| Formula | Symmetry | Case | Method | Remark | Result |
|---|---|---|---|---|---|
| HfO$_{4}$Zr | Pc | complex formed by Ta at the Hf position and Y at the Hf position, an ordered alloy | hybrid DFT (HSE06) | some electrons of Ta_Hf–Y_Hf(-5) may be the host's own; Ta_Hf–Y_Hf(-5) may not be converged; some electrons of Ta_Hf(-4) may be the host's own | association energy for Fermi energy at the conduction band edge (energy cost of separating the pair) -0.37 eV |
| NiPtSi2 | P21/m | (11-1) surface, ending in Ni over Si | DFT (r2SCAN) | - | mean in-plane tensile surface stress 1.2 N/m |
| AgS$_{2}$Sc | P$\bar{3}$m1 | (10$\bar{1}$1) face, terminated by a half layer of Ag, with S beneath, from the bulk band edges | DFT (r2SCAN) | - | E$_{vac}$ − E$_{VBM}$ 5.69 eV |
| ZB AsGa | - | Te at the As position, in the growth that favours it most | r²SCAN with HSE06 band edges | further charges may be stable | energy of defect formation with the Fermi level at the gap centre 0.47 eV |
| Al$_{4}$Pt$_{4}$Sr$_{3}$ | I$\bar{4}$3m | (110) face, terminated by 2 Sr, with Pt beneath and, on the other side, Pt-terminated, with Al beneath | DFT (r2SCAN) | - | γ$_{avg}$ 1.14 J/m2; average of the principal surface stresses (mean of both faces, tension positive) 0.5 N/m |
| 2-MnP$_{4}$ | - | As at the P position, site 2i at 0.3 0.65 0.42, in the growth that favours it most | r²SCAN with HSE06 band edges | - | energy of formation for net charge 0 with the electron chemical potential at the VBM 0.28 eV; energy of formation for net charge -1 with the electron chemical potential at the VBM 1.55 eV; energy of formation for net charge -2 with the electron chemical potential at the VBM 3.22 eV |
| CoNbP | Pnma | (001) face, Nb-terminated, with P beneath | DFT (r2SCAN) | - | site-projected magnetic moment of the outermost Co atoms 0.94 μ_B |
| CuK$_{2}$N$_{6}$O$_{12}$Sr | Fmmm | (001) face, N-terminated, with 2 O beneath, from the bulk band edges | DFT (r2SCAN) | - | electron affinity χ 4.38 eV |
| Cu$_{2}$MgS$_{4}$Si | I$\bar{4}$2m | (001) face, terminated by a half layer of Cu, with 2 S beneath | DFT (r2SCAN) | - | surface energy per unit area 0.44 J/m2 |
| hafnon (HfO$_{4}$Si) | - | complex formed by F at the O position and a vacant O site | hybrid DFT (HSE06) | shallow levels aren't counted | highest stable q 3 e; most negative stable charge state -3 e |
| As$_{2}$Ca$_{5}$Sb$_{2}$ | Cmce | (110) face, terminated by a half layer of Ca, with Ca and Sb beneath | r²SCAN+rVV10 | - | outward displacement of the outermost Ca atoms relative to the slab centre 0.01 angstrom |
| B$_{4}$WY | Pbam | boron–tungsten anti-site defect pair, charge: 0 | DFT (r2SCAN) | ends as another defect, in which an exchanged atom lies far from the site that it was given | close anti-site pair energy 6.50 eV |
| wurtzite GaN | P63mc | Li on Ga's site next to Zn on Ga's site | hybrid DFT (HSE06) | the host may rearrange around Li_Ga–Zn_Ga(+1); a lower state of Li_Ga–Zn_Ga(+1) may be missing | association energy for Fermi energy at the valence band edge (energy cost of separating the pair) 1.49 eV |
| CuC2S2O6F6 | P-1 | (001) surface, ending in 2 F over F | r²SCAN+rVV10 | - | surface energy per unit area 0.09 J/m2 |
| fct FePt | - | (100) face, Pt-terminated, with Fe beneath | DFT (r2SCAN) | - | work function Φ 4.64 eV |
| ScAlPo3 | Ama2 | - | r²SCAN+rVV10 | - | exfoliation energy 11.2 meV/Å²; E$_{exfol}$/atom 34 meV/atom; exfoliation energy from a more stable stacking 17.1 meV/Å² |
| scheelite-type O$_{4}$ScV | - | (101) face, O-terminated, with O, V and O beneath, from the bulk band edges | hybrid DFT (HSE06) | - | E$_{vac}$ − E$_{VBM}$ 10.29 eV |
| Pd2US4 | I41/a | (101) surface, ending in S over S and US, from the bulk band edges | hybrid DFT (HSE06) | - | electron affinity χ 5.11 eV |
| DyPdZn | P$\bar{6}$2m | (11$\bar{2}$1) face, PdZn-terminated, with Dy beneath and, on the other side, terminated by 2 Pd, with 2 Dy beneath | DFT (r2SCAN) | - | γ$_{avg}$ 1.19 J/m2; average of the principal surface stresses (mean of both faces, tension positive) 0.8 N/m |
| AgCdCuSe$_{4}$Sn | I$\bar{4}$ | (001) face, terminated by a half layer of Se, with CuSn beneath | r²SCAN+rVV10 | - | work function Φ 5.53 eV |
| Ag$_{3}$As$_{0.75}$P$_{0.25}$O$_{4}$ | P$\bar{4}$3n | randomly substituted solid solution | hybrid DFT (HSE06) | The cell didn't keep the structure that is given, since the atoms of one kind of site moved 0.27 Å together, so its values are those of a distorted form | calculated energy band gap 1.57 eV |
| Al$_{2}$BaSi$_{2}$ | Cmcm | (001) face, terminated by a half layer of Ba, with Si beneath | DFT (r2SCAN) | - | work function Φ 2.83 eV |
| Bi$_{2}$OSr$_{4}$ | I4/mmm | vacant Bi site, in the growth that favours it most | r²SCAN+rVV10 with HSE06 band edges | By its imaginary polar vibration the perfect crystal would distort at 0 K, and these numbers are for the undistorted form | energy of formation for net charge +2 with the electron chemical potential at the VBM -0.89 eV; energy of formation for net charge +1 with the electron chemical potential at the VBM -0.40 eV; energy of formation for net charge 0 with the electron chemical potential at the VBM 1.01 eV |
| Sr2CoN2 | I4/mmm | (110) surface, ending in Sr2CoN2 over Sr2CoN2 | DFT (r2SCAN) | - | site-projected magnetic moment of the outermost Co atoms 2.09 μ_B |
| HgS$_{3}$Zn$_{2}$ | Fdd2 | (132) face, HgS3Zn2-terminated, with HgS3Zn2 beneath, from the bulk band edges | hybrid DFT (HSE06) | - | electron affinity χ 4.43 eV |
| NaO$_{4}$PZn | P2$_{1}$/c | native Na interstitial | DD-RSH-CAM | further charges may be stable | (+/0) level relative to the valence band maximum 8.48 eV; (+/0) level's depth below the conduction band minimum 0.52 eV |
| O$_{2}$Sn | P4$_{2}$/mnm | migration of the Si interstitial, rutile, charge state +4 | DFT (r2SCAN) | In r2SCAN a form with the displaced host atom further from the guest, or the host further rearranged, lies up to 0.2 eV below the lowest compact form | migration barrier along [0 0 1] 0.24 eV; E$_{m}$ (3D, upper bound) 2.68 eV |
| BaCaTe4 | P4/nbm | F on Te's site, in the growth that favours it most | r²SCAN+rVV10 with HSE06 band edges | - | energy of formation for net charge -1 with the electron chemical potential at the VBM 1.40 eV |
| O$_{14}$P$_{4}$SrV$_{2}$ | P$\bar{1}$ | - | r²SCAN+U | - | calculated direct band gap 1.57 eV |
| Cd2TeSe | P-4m2 | N on Se's site, in the growth that favours it most | r²SCAN+rVV10 with HSE06 band edges | - | energy of defect formation with the Fermi level at the gap centre 2.91 eV |
| Ba2YGaTe5 | Cmc21 | (100) surface, ending in Ba2YGaTe5 over Ba2YGaTe5, from the bulk band edges | r²SCAN+rVV10 | - | E$_{vac}$ − E$_{VBM}$ 4.76 eV |
| KAsF6 | R-3m | O on F's site | r²SCAN with HSE06 band edges | - | no-phonon line energy for hole trapping by the defect in charge state -1 4.75 eV; Franck–Condon shift for hole capture at charge -1 1.82 eV; mean phonon energy ħω for hole capture at q = -1 63 meV; lower-bound estimate of the Huang–Rhys parameter S for hole trapping in charge state -1 28.8; ΔE$_{b}$ (classical, nonradiative hole capture, q = -1) 1.18 eV; peak photon energy emitted if hole capture by the -1 charge state is radiative 2.93 eV |